First-principles data

Mn at the coincidence interface of Rh(111) with TiN(001) (one solute atom per 1.00 nm², matched at 16:11 surface cells, rotated by 4.3°, TiN strained by 2.4% and -0.8%) was studied in r2SCAN meta-GGA (remark: not checked against measurements; an idealized interface, with no sites tried inside the TiN; the host has moments that may be an artifact), where its free-surface segregation energy, solute on the TiN fracture surface, referenced to a substitutional site in bulk rhodium (negative if bound) equals 2.75 eV.